Computed values

Q: What does rev-vdW-DF2 give for 4L MoS2 (AbA/BcB/CbC/BcB) (stacking sequence read from the bottom up, capital letters denote anions) (remark: not checked against measurements; this method probably binds layers somewhat too strongly)?
A: The binding energy per interface between layers is 22.73 meV/Å².